{"compound": "MgZnHg₂SeTe₃", "space_group": "Pmm2, no. 25", "method": "PBEsol+D3(BJ)", "remark": "doubtful: it includes the strain energy of another functional's geometry", "alloy formation enthalpy from the Pmm2 parent compounds MgZn₃SeTe₃ and MgHg₃SeTe₃ [meV per atom]": 7.909}